At the r²SCAN level, ZnS in P63mc (wurtzite structure, in shear on (0001) along [1-100], other stresses relaxed) shows a strain energy (at 35% shear strain) of 170.9 meV/atom.